Calculated properties

Crystal; Space group; System; Theory; Remark; on-site magnetic moment of Si in the -1 charge state, integrated over the PAW sphere [μ_B]
GeAsSe; Pnna; interstitial Si; r2SCAN+rVV10; "the spin is unsure; a lower state may be missing"; 0.04